* BaMg2Sn2 (No. 129): r2SCAN+rVV10 average volume per atom 28.9 Å³ per atom